{"compound": "4H-silicon carbide", "system": "defect pair of chlorine incorporated on the carbon sublattice and interstitial fluorine, lowest formation energy configuration for each q", "method": "r2SCAN", "remark": "its two charges lie on unlike sites or axes; not checked against measurements", "(+/2+) charge transition level above the VBM [eV]": 1.74, "dε(+2/+1)/dP, referenced to the VBM [meV/GPa]": 9, "linear pressure coefficient of E_CBM − ε(+2/+1) [meV/GPa]": -7}
{"compound": "a-InGaZnO4 with interstitial O", "system": "at a site where it rests at charge 0 as a peroxide ion, with O bonded to Ga at 2.00 Å, Zn at 2.28 Å, and O bonded to Ga at 1.93 Å, Zn at 2.14 Å, In at 2.43 Å", "method": "HSE06", "remark": "a learned potential made the glass; not checked against measurements, and a related check on crystals missed; one site in one model; includes a lasting rearrangement of the glass", "(2−/0) charge transition level above the VBM [eV]": 1.52}
{"compound": "baddeleyite-type hafnia", "system": "osmium incorporated on the hafnium sublattice, N↑ − N↓ equivalent to 1 μB at q = -3 and 0 μB at q = -4, higher-lying local minimum at q = -3", "method": "HISS", "remark": "one charge is never the lowest (negative U); this method missed its lab check", "(4−/3−) charge transition level above the VBM [eV]": 5.10, "(4−/3−) charge transition level below the CBM [eV]": 1.47}
{"compound": "ZrO2", "space_group": "P42/nmc", "system": "interstitial Ru", "method": "r2SCAN with HSE06 band edges", "remark": "a lower state may be missing; less sure for a partly filled d or f shell; the host's gap may be too narrow", "(2+/3+) charge transition level above the VBM [eV]": 2.25, "(2+/3+) charge transition level below the CBM [eV]": 3.45, "(0/2+) charge transition level above the VBM [eV]": 4.25, "(0/2+) charge transition level below the CBM [eV]": 1.46}
{"compound": "wurtzite cadmium sulphide", "system": "boron incorporated on the sulfur sublattice", "method": "HSE06", "(+/3+) charge transition level above the VBM [eV]": 1.02, "(+/3+) charge transition level below the CBM [eV]": 1.20, "(−/+) charge transition level above the VBM [eV]": 1.91, "(−/+) charge transition level below the CBM [eV]": 0.32}
{"compound": "C-type scandia", "system": "antimony incorporated on the scandium sublattice, site 8a, first coordination shell 6 × O, average site–O distance 2.12 Å", "method": "r2SCAN with HSE06 band edges", "remark": "the host's gap may be too narrow", "(0/2+) charge transition level above the VBM [eV]": 3.40, "(0/2+) charge transition level below the CBM [eV]": 2.29}
{"compound": "zircon (ZrSiO4)", "system": "yttrium incorporated on the silicon sublattice", "method": "r2SCAN with HSE06 band edges + a polaron self-interaction correction", "remark": "less sure for a partly filled d or f shell; the host's gap may be too narrow; the carriers probably lie mostly on the host's atoms; this method missed its lab check", "(−/0) charge transition level above the VBM [eV]": 1.94, "(−/0) charge transition level below the CBM [eV]": 4.51}
{"compound": "aluminum nitride", "system": "oxygen incorporated on the nitrogen sublattice", "method": "r2SCAN with HSE06 band edges", "remark": "a charge may not be stable; the host's gap may be too narrow; this method missed its lab check", "(−/+) charge transition level above the VBM [eV]": 5.26, "(−/+) charge transition level below the CBM [eV]": 0.34}
{"compound": "bixbyite In2O3", "space_group": "Ia-3", "system": "Mo on In's site, on the 24d site with 6 O neighbours at a mean 2.19 Å", "method": "DD-RSH-CAM", "remark": "a lower state may be missing; less sure for a partly filled d or f shell; the host's gap may be too wide", "(2+/3+) charge transition level above the VBM [eV]": 2.19, "(2+/3+) charge transition level below the CBM [eV]": 1.48, "(+/2+) charge transition level above the VBM [eV]": 2.85, "(+/2+) charge transition level below the CBM [eV]": 0.82}
{"compound": "cubic ordered In0.75Al0.25As", "space_group": "#215", "system": "tin incorporated on the arsenic sublattice, atomically ordered alloy", "method": "r2SCAN+rVV10 with HSE06 band edges + a polaron self-interaction correction", "remark": "spin-orbit coupling matters here, and is left out; may be too deep; a charge may not be stable; this method missed its lab check", "(−/0) charge transition level above the VBM [eV]": 0.53, "(−/0) charge transition level below the CBM [eV]": 0.50}
{"compound": "aluminum interstitial in amorphous Si4O5N2", "system": "energetically preferred site of each cell, arithmetic mean over cells", "method": "DD-PBE0 on r2SCAN geometries", "remark": "not checked against measurements; a learned potential made the glass; charge or spin leaves the guest in some cells", "(0/+) charge transition level above the VBM [eV]": 4.18}
{"compound": "gallium nitride", "system": "carbon incorporated on the gallium sublattice", "method": "HSE06 + a hydrogenic model with r2SCAN's band mass", "remark": "the host's gap may be too narrow; this method missed its lab check", "(0/+) charge transition level above the VBM [eV]": 3.19, "(0/+) charge transition level below the CBM [eV]": 0.03, "measured": "GaN (P63mc): defect level below the conduction band 0.4 eV (for C, donor, tentatively Ga site)"}
{"compound": "silicon", "system": "defect pair of a substitutional carbon atom and interstitial carbon, lowest formation energy configuration for each q", "method": "DD-r2SCAN", "remark": "the spin is unsure", "(−/0) charge transition level above the VBM [eV]": 1.07, "dε(0/-1)/dP, referenced to the VBM [meV/GPa]": -13, "linear pressure coefficient of E_CBM − ε(0/-1) [meV/GPa]": -4}
{"compound": "anatase TiO2", "space_group": "I41/amd", "system": "As on O's site", "method": "DD-RSH-CAM", "remark": "an unsure finite-size correction; this method missed its lab check", "(5+/7+) charge transition level above the VBM [eV]": 2.88, "(5+/7+) charge transition level below the CBM [eV]": 1.78}
{"compound": "β-silicon nitride", "space_group": "#176", "system": "interstitial oxygen, net magnetization 1 μB (q = -1), 0 μB (q = -2)", "method": "HISS", "remark": "one charge is never the lowest (negative U); this method missed its lab check", "(2−/−) charge transition level above the VBM [eV]": 2.86, "(2−/−) charge transition level below the CBM [eV]": 3.77}
{"compound": "substitutional Fe–Se vacancy complex, with Fe at the W site, in freestanding monolayer 2H-WSe2", "method": "rev-vdW-DF2", "remark": "such values missed their lab check", "(2−/−) charge transition level above the VBM [eV]": 2.42, "(2−/−) charge transition level below the CBM [eV]": -0.82, "absolute (-1/-2) transition level (vacuum level = 0) [eV]": -2.89}